Computed values

Task: estimate the HSEsol result for an As1 S2 Y3(100) slab (Immm) (5.9 Å thick) (remark: doubtful: it includes the strain energy of another functional's geometry).
Answer: surface energy per unit area 1.31 J/m2

Task: estimate the r2SCAN+SOC result for Pt substituting for Au (8-fold site) in Mg4Au3Bi (R-3m) (8.33% Pt).
Answer: density of states within about 0.4 eV of the Fermi energy 0.283 states/eV per atom

Q: What does HSE06 give for SrCaAgBi (F-43m) (remark: doubtful)?
A: The theoretical maximum gap around the Fermi energy is 0.646 eV and the theoretical highest occupied to lowest unoccupied eigenvalue gap is 0.646 eV.

Q: What does HSE06 give for a neutral F vacancy (site 1 of 3) in Au1 F5 Mg1 (P-1) (supercell of 28 atoms)?
A: The theoretical highest occupied to lowest unoccupied eigenvalue gap is 1.665 eV, the total magnetization of the cell is 1 μ_B and the maximum local spin moment is 0.634 μ_B.

Q: What does PET-OMAD-S (machine-learned potential) give for Ga8 Ge1 Pt6 (R-3)?
A: The bulk modulus is 141 GPa.

Q: What does PBEsol+DMFT give for Mn on the Ni site (site 3 of 4) in Ca3 In1 Ni8 (R3m) (12.5% Mn substitution)?
A: The max. long-lived d moment (PM state) is 3.321 μ_B and the largest instantaneous d-shell magnetic moment is 3.494 μ_B.

Task: estimate the r²SCAN result for Zr on the Nb site in a sheet of Nb1 Te3 (substituted fraction x = 1/8).
Answer: unit-cell edge length a 3.698 Å, unit-cell parameter b 8.692 Å, geometric thickness (center to center of the outermost atoms) 4.461 Å, average of the 8 shortest interatomic distances from the doping site 2.986 Å and ΔA_atom/A_atom 0.903 %

Task: estimate the GGA-PBEsol result for neutral interstitial H in Ag1 Au1 Pt2 Sc4 (R-3m) (32-atom supercell, referenced to the pure elements).
Answer: E_form -0.13 eV

Task: estimate the r2SCAN+rVV10 result for Zr on the Ta site in Ge1 K1 S5 Ta1 (P-1) (substituted fraction x = 1/6) (remark: doubtful: it includes the strain energy of another functional's geometry).
Answer: substitution energy E_sub -0.53 eV

Q: What does r²SCAN give for Sc on the Zr site in Pt3 Ru1 Si4 Zr2 (P-4m2) (substituted fraction x = 1/8)?
A: The substitution energy E_sub is -0.02 eV.

Q: What does GGA-PBEsol give for a neutral S-on-Te antisite (next to 4 Hg) in CdHg3S2Te2 (Amm2) (32-atom cell)?
A: The theoretical highest occupied to lowest unoccupied eigenvalue gap is 0.000 eV.

Q: What does PET-OMat-S (machine-learned potential) give for NiAu4Cu5 (P4/mmm) (remark: without LO-TO splitting)?
A: The highest optical phonon frequency at Γ is 233 cm⁻¹.

Task: estimate the HSE06 result for a Na2 Nb1 O4 Tl1(100) slab (I-42m) (14.7 Å thick).
Answer: ionisation energy 6.82 eV

Task: estimate the PET-MAD-S 1.6 (machine-learned potential) result for Ca4 Mg1 Sr1 (P4/mmm).
Answer: formation energy per atom -0.01 eV/atom

Q: What does r²SCAN give for a Hf2 Nb2 Zn1(110) slab (I4/mmm) (4.7 Å thick)?
A: The density of states within about 0.2 eV of the Fermi energy is 0.993 states/eV per atom.

Task: estimate the PBEsol+SOC result for an Al2 Fe1 Pd1(110) slab (P4/mmm) (4.1 Å thick).
Answer: surface energy per unit area 1.91 J/m2